formula	symmetry	case	method	remark	γ_surf [J m⁻²]
Ba2Bi	I4/mmm	(100) surface, 5.2 Å film	PET-OMat-S (machine-learned potential)	-	0.19
RaPo	No. 225	(110) slab, 12.9 Å thin film	HSE06	-	0.47
Y2SSe2	Immm	(010) surface, 11.2 Å film	WC	doubtful: it includes the strain energy of another functional's geometry	0.44
intermetallic Zr₄PtZn	No. 12	(100) slab, 16.3 Å thin film	r2SCAN	doubtful: it includes the strain energy of another functional's geometry	2.16
francium indium oxide (FrInO₂)	No. 122	(110) slab, 20.2 Å thin film	PBEsol	-	0.70
beta-KBH₄	-	(100) slab, 7.0 Å thin film	PBEsol	-	0.24
barium ruthenium vanadium oxide (BaRuV₂O₈)	No. 164	(101̄0) slab, 9.5 Å thin film	PBEsol	-	1.31
KAsF₆	No. 12	(010) slab, 11.5 Å thin film	r2SCAN	-	0.09
intermetallic ScHfIrCu	No. 216	(110) slab, 11.4 Å thin film	vdW-DF3-opt2	doubtful: it includes the strain energy of another functional's geometry	1.71
intermetallic PdCuIn₄	No. 97	(100) slab, 13.2 Å thin film	PBEsol	-	0.92
zinc indium tin antimonide (ZnIn₂SnSb₄)	No. 121	(100) slab, 12.8 Å thin film	PET-MAD-S 1.6 (machine-learned potential)	-	0.74
Ba4Zn2In	R-3m	(10-11) surface, 9.8 Å film	HSE06	doubtful: it includes the strain energy of another functional's geometry	0.28